Computed values

W2Ta (I4/mmm) / PET-MAD-S 1.6 (machine-learned potential) (remark: without LO-TO splitting) / highest zone-center phonon 186 cm⁻¹
Ta3VC2 (P3m1) / PET-MAD-S 1.6 (machine-learned potential) (remark: without LO-TO splitting) / highest zone-center phonon 628 cm⁻¹